compound & case & theory & remark & electric quadrupole interaction constant C_Q(⁶⁷Zn) [MHz] \\
\hline
amorphous InGaZnO4 cooled from the melt at 270 K/ps & Zn atom (bonded to 3 O and 1 H; to 4 O without the defect; 1.66 Å from the defect) at an O vacancy holding one H (charge -1; as H on metal; the missing O was bonded to 1 In and 3 Zn; nearest metals In at 1.6 Å, In at 1.8 Å, Zn at 2.0 Å, Zn at 3.6 Å and In at 3.9 Å) & LAK on r²SCAN geometries & such values missed their lab check; a learned potential made the glass; metals trap two of the electrons, and in HSE06 such forms are almost never as stable as charge +1; includes a lasting rearrangement of the glass & 20.9 \\